Computed values

HSE06+D3 predicts that tetragonal PdSiTe₂ (No. 122) has a calculated E_g (direct) of 0.42 eV, a calculated E_g^SOC of 0.30 eV, a crystallographic density D_x of 6.27 g/cm3 and an energy relative to competing phases of 312 meV per atom.

HSE gives trigonal Fe₂OsTe₆ (No. 162) a calculated E_g (direct) of 0.49 eV.

r2SCAN+U gives orthorhombic tungsten trioxide (No. 60) a calculated E_g (direct) of 2.16 eV and a calculated E_g^SOC of 2.05 eV. Measurements on WO3 (P21/c) find a smallest direct gap of 3.5 eV (direct optical gap, photoelectrochemical) and a band gap of 2.7 eV.

HSE predicts that triclinic CuTa₃O₈ (No. 2) has a calculated E_g (direct) of 2.11 eV.

r²SCAN gives orthorhombic La₂O₂(O₂) (No. 71) a calculated E_g (direct) of 3.40 eV.

HSE gives tetragonal zinc germanium nitride (No. 122) a calculated E_g (direct) of 3.02 eV, a crystallographic density D_x of 6.08 g/cm3 and an energy relative to competing phases of 9 meV per atom. Experiment gives ZnGeN2 (orthorhombic, Pna21) a band gap of 3.3 eV.

HSE gives trigonal Ga₂SnS₃ (No. 156) a calculated E_g (direct) of 2.45 eV and a calculated E_g^SOC of 1.95 eV.

r²SCAN predicts that rhombohedral CsSc₂TaO₆ (No. 148) has a calculated E_g (direct) of 4.78 eV.

r2SCAN+U gives monoclinic Cs₄Cu₂HgO₄ (No. 12) a calculated E_g (direct) of 1.91 eV and a calculated E_g^SOC of 1.89 eV.

HSE gives orthorhombic MnSnN₂ (No. 33) a calculated E_g (direct) of 1.31 eV and a calculated E_g^SOC of 1.31 eV.

HSE predicts that monoclinic Ca₂InGa₂GeSi₂O₁₂F (No. 11) has a calculated E_g (direct) of 5.20 eV.

HSE predicts that triclinic KN₃H (No. 1) has a calculated E_g (direct) of 3.63 eV and a crystallographic density D_x of 1.55 g/cm3.

HSE predicts that cubic Cs₂Si₂O₃Se₂ (No. 215) has a calculated E_g (direct) of 4.32 eV, a calculated E_g^SOC of 4.23 eV, a crystallographic density D_x of 3.09 g/cm3 and an energy relative to competing phases of 57 meV per atom.

HSE06+D3 gives rhombohedral InSiTe₃ (No. 148) a calculated E_g (direct) of 1.28 eV, a crystallographic density D_x of 6.03 g/cm3 and an energy relative to competing phases of -60 meV per atom.

HSEsol predicts that trigonal CaScAsF₂ (No. 156) has a calculated E_g (direct) of 2.50 eV, a calculated E_g^SOC of 2.04 eV, a crystallographic density D_x of 3.98 g/cm3 and an energy relative to competing phases of 230 meV per atom.

HSE gives HfSiO4 (I41/amd) a calculated E_g (direct) of 7.61 eV, a calculated E_g^SOC of 7.24 eV, a crystallographic density D_x of 6.94 g/cm3 and an energy relative to competing phases of -22 meV per atom. Experimentally, it has a density of 6.95 g/cm³ (zircon type (hafnon), synthetic). Experimentally, HfSiO4 (amorphous) has a band gap of 6.0 eV.

HSE predicts that triclinic Pb₄La₂O₇ (No. 2) has a calculated E_g (direct) of 2.55 eV, a calculated E_g^SOC of 2.32 eV, a crystallographic density D_x of 7.41 g/cm3 and an energy relative to competing phases of 44 meV per atom.

HSE gives tetragonal CdTe₂ (No. 113) a calculated E_g (direct) of 1.84 eV.

HSE gives cubic KTlTa₂O₆ (No. 225) a calculated E_g (direct) of 1.80 eV.

HSE gives tetragonal Cu₂HgSiTe₄ (No. 82) a calculated E_g (direct) of 1.03 eV.

HSE predicts that tetragonal ordered Mg₂.₇₅Hg₀.₂₅As₂ (No. 80) has a calculated E_g (direct) of 1.48 eV.

HSE predicts that Hf3Ti4GeO16 (P2/c) has a calculated E_g (direct) of 4.66 eV.

HSE gives cubic Ag₃Ge₅As₆ (No. 217) a calculated E_g (direct) of 0.99 eV.

HSE gives cubic ScIrTe (No. 216) a calculated E_g (direct) of 0.20 eV, a calculated E_g^SOC of 0.00 eV, a crystallographic density D_x of 9.79 g/cm3 and an energy relative to competing phases of -9 meV per atom.

r²SCAN gives Ba(IO3)2 (Pa-3) a calculated E_g (direct) of 4.32 eV.

HSE predicts that cubic beryllium diboride (No. 216) has a calculated E_g (direct) of 1.74 eV, a crystallographic density D_x of 2.57 g/cm3 and an energy relative to competing phases of 72 meV per atom. In the lab, BeB2 (phase not stated) shows a density of 2.42 g/cm³ (theoretical density).

r²SCAN predicts that monoclinic dysprosium oxymolybdate (No. 13) (remark: 4f levels left out) has a calculated E_g (direct) of 2.82 eV.

HSE gives rhombohedral lithium niobite (No. 160) a calculated E_g (direct) of 2.45 eV and a calculated E_g^SOC of 2.39 eV.

HSE gives monoclinic lanthanum tantalate (No. 13) a calculated E_g (direct) of 5.69 eV.

HSE predicts that hexagonal Be₃AlN₃ (No. 194) has a calculated E_g (direct) of 6.92 eV, a crystallographic density D_x of 3.19 g/cm3 and an energy relative to competing phases of 70 meV per atom.

HSE gives monoclinic tantalum oxytriiodide (No. 11) a calculated E_g (direct) of 2.37 eV.

r2SCANh predicts that alpha-lithium gallate (No. 166) has a calculated E_g (direct) of 6.10 eV, a crystallographic density D_x of 5.18 g/cm3 and an energy relative to competing phases of 38 meV per atom. In the lab, LiGaO2 (orthorhombic, Pna21) shows a band gap of 5.6 eV and a density of 4.17 g/cm³ (single crystal).